First-principles data

| Formula | Symmetry | System | Functional | Remark | Result |
|---|---|---|---|---|---|
| TiWMo2Co12 | P-6m2 | Ta on the Mo site, on 1 of 6 sublattice sites | r²SCAN | - | DOS within ~0.4 eV of EF 0.843 states/eV per atom |
| HfTiV2O8 | - | (100) slab, around 10 Å in thickness, indices relative to the ordered structure's axes, outermost O exchanged for Se | GGA-PBEsol | - | total magnetic moment per atom 0.22 Bohr magnetons per atom |
| YI3 | R-3 | sheet, 2 layers | rev-vdW-DF2 | - | electron affinity χ 3.79 eV |
| davemaoite (CaSiO3) | Pm-3m | Ag on the Ca site, on 1 of 8 sublattice sites | r²SCAN | - | lattice parameter a 3.574 Å; mean distance between the dopant and its 12 nearest neighbours 2.572 Å; volume change per atom 0.280 % |
| Ti4WC4N | R-3m | P substituting for N, 1 in 4 | r²SCAN | - | lattice parameter a 3.078 Å; c lattice constant 37.70 Å; mean distance between the dopant and its 6 nearest neighbours 2.308 Å; volume change per atom 2.774 % |
| ZnGa4As4S | R3m | - | MACE-MPA-0 (machine-learned potential) | - | Hill shear modulus 33.06 GPa; Hill-averaged Young's modulus 84.95 GPa; stiffness matrix element C11 117.8 GPa; stiffness matrix element C12 43.95 GPa; stiffness matrix element C13 35.01 GPa; stiffness matrix element C33 128.1 GPa |
| Zr6C2N | - | (101) slab, ~10 Å slab cut parallel to {301} of the tetragonal parent structure, with B occupying the outermost C sites | r²SCAN | - | E_vac − EF 3.36 eV |
| MgPb2S2Se | I4/mmm | P substituting for Se, 1 in 5 | HSE06 | doubtful: the cells may be in different spin or electronic states, so their differences needn't come from the stated change | theoretical largest Eg near the Fermi energy 1.460 eV |
| CaYSn2 | P4/mmm | - | BLYP | - | stiffness matrix element C33 84.53 GPa; stiffness matrix element C44 13.65 GPa; νH 0.342 |
| RhPd3 | I4/mmm | (100) face, 7.7-Å-thick slab | GGA-PBEsol | - | maximum local spin moment 0.000 μB |
| Al4NP2Sb | Pmm2 | - | PET-OMAD-S (machine-learned potential) | - | V/N 18.8 A^3/atom |
| Ca3La3Pd4 | C2 | Pt on the Pd site (site 1 of 3), on 1 of 12 sublattice sites | SOGGA | - | DOS within ~0.4 eV of EF 0.750 states/eV per atom |